Calculated properties

- Al2Ta3N (P4_132): r2SCAN lightness (L*) 78, CIELAB a* -1, CIELAB b* (+ yellow, − blue) 6, chroma in the CIE L*a*b* colour space 7